First-principles data

| formula | theory | remark | reaction enthalpy at 298 K [kJ mol⁻¹] |
|---|---|---|---|
| the gas-phase reaction CoF2 + SiH4 → CoHF + SiH3F | CCSD(T)//PBE0-D3(BJ) | not checked against measurements; the program warned about an electronic state | -36.2 |